| compound | symmetry | system | theory | remark | result |
|---|---|---|---|---|---|
| zincblende GaAs | F-43m | B_Ga–H_i complex | r2SCAN meta-GGA | - | E_b ((B_Ga–H_i)^• formed from B_Ga^× + H_i^•, energy cost of separating the pair) 0.23 eV; E_b ((B_Ga–H_i)′ formed from B_Ga^× + H_i′, energy cost of separating the pair) 1.04 eV |
| quartz (SiO2) | P3221 | Hf_Si–Na_i complex | r2SCAN meta-GGA | - | E_b ((Hf_Si–Na_i)^• formed from Hf_Si^× + Na_i^•, energy cost of separating the pair) 0.21 eV |
| monoclinic Ga2O3 | - | C_O–F_O complex | PBE0 | C_O–F_O(+6) may not be converged; C_O(+5) may not be converged | E_b ((C_O–F_O)^•••••• formed from C_O^••••• + F_O^•, energy cost of separating the pair) -1.24 eV |
| monoclinic HfO2 | - | Lu_Hf–Li_i complex | HSE06 hybrid DFT | some electrons of Lu_Hf–Li_i(-2) may be the host's own; some electrons of Li_i(-1) may be the host's own | E_b ((Lu_Hf–Li_i)′′ formed from Lu_Hf′ + Li_i′, energy cost of separating the pair) -0.03 eV |
| 3C-SiC | - | H_i–H_i complex | r2SCAN meta-GGA | - | E_b ((H_i–H_i)^•• formed from H_i^• + H_i^•, energy cost of separating the pair) -0.32 eV; E_b ((H_i–H_i)^× formed from H_i′ + H_i^•, energy cost of separating the pair) 1.44 eV |
| C-type Y2O3 | - | Hf_Y–O_i complex | r2SCAN meta-GGA | - | E_b ((Hf_Y–O_i)^•• formed from Hf_Y^• + O_i^•, energy cost of separating the pair) -0.19 eV; E_b ((Hf_Y–O_i)^• formed from Hf_Y^• + O_i^×, energy cost of separating the pair) 0.14 eV; E_b ((Hf_Y–O_i)′ formed from Hf_Y^• + O_i′′, energy cost of separating the pair) 0.54 eV; E_b ((Hf_Y–O_i)′′ formed from Hf_Y^× + O_i′′, energy cost of separating the pair) 0.15 eV |
| zincblende InP | - | Si_In–Sn_In complex | r2SCAN meta-GGA | - | E_b ((Si_In–Sn_In)^•• formed from Si_In^• + Sn_In^•, energy cost of separating the pair) -0.30 eV |
| ordered Hf0.5Zr0.5O2 | Pc | Al_Hf–H_i complex, an ordered alloy | HSE06 hybrid DFT | the host may rearrange around Al_Hf(+1) | E_b (Fermi level at the host's own trapped hole's level, energy cost of separating the pair) 0.11 eV |